Simulation summary

[DD-PBE0 on HSE06 geometries] diamond cubic Si (Fd-3m), C on Si's site next to interstitial H, charge 0, spin 1/2, about C3v symmetry, nucleus: Si with 4 Si at 2.31 to 2.35 Å, 2.31 Å from the atom with the most spin, mean of 3 alike: Voronoi atomic spin population ρ = 0.019 electrons